Simulation summary

| compound | space group | case | functional | remark | result | experiment |
|---|---|---|---|---|---|---|
| ordered Ge0.75Si0.25 | P1 | arsenic dopant on a germanium site (As_Ge) (site 1 of 9), substitution level 1/27 | DFT (PBEsol) | - | substitution energy 0.57 eV | - |
| ordered WGe0.25Si1.75 | Amm2 | neutral silicon monovacancy (V_Si) (site 1 of 5), 24-atom supercell | DFT (PBE) | - | density of states within about 0.4 eV of the Fermi level 0.335 states/eV per atom | - |
| As1 S2 Se1 Tl3 | Cm | - | r2SCAN meta-GGA | doubtful: the cell and its end members may not have kept one structure | energy of mixing from Tl3AsSe3 and Tl3AsS3 in the R3m structure 1.901 meV/atom | - |
| ordered Ta0.5Nb0.5N | Imm2 | zirconium dopant on a tantalum site (Zr_Ta), substitution level 1/9 | DFT (PBE) | doubtful | net spin moment of the cell 0.355 μB; largest spin moment on one atom 0.018 μB | - |
| Cd9ZnHg2S12 | Cm | - | DFT-LDA | - | hole mass (harmonic mean over directions) 0.234 m_e | - |
| beta-LiPb | Pm-3m | (110) surface, 17.6 Å film | DFT (PBEsol) | doubtful: it includes the strain energy of another functional's geometry | surface energy 0.56 J/m² | - |
| Al2 Ga1 Li3 O6 | C2/m | neutral oxygen monovacancy (V_O) (next to 1 Al, 2 Ga and 3 Li), relative to the pure elements, supercell of 36 atoms | SevenNet-0 (machine-learned potential) | - | defect formation energy 5.85 eV | - |
| tetragonal ZrO2 | - | - | PBE0@PBE | - | calculated widest gap near the Fermi level 6.803 eV; calculated gap between filled and empty levels 6.803 eV | band gap = 5.8 eV (tetragonal) |
| As1 In1 | - | slab cut parallel to the (110) plane, roughly 9 Å in thickness, outermost As sites occupied by N | DFT (PBEsol) | - | electron affinity 4.70 eV | - |
| fcc Li (110) | - | 9.2 Å thick film | DFT (PBEsol) | - | density of states within about 0.2 eV of the Fermi level 0.576 states/eV per atom | - |
| Al2 Cu1 Pt1 (100) | P2_1 | 14.2 Å thick film | DFT (PBEsol) | - | mean distance to the nearest neighbour 2.490 Å; distance between the film's outermost nuclei 13.31 Å; shortest distance between two atoms 2.396 Å | - |
| beta-GaAlO3 (100) | - | 17.7 Å thick film | HSE06@PBE | - | electron affinity 3.39 eV | - |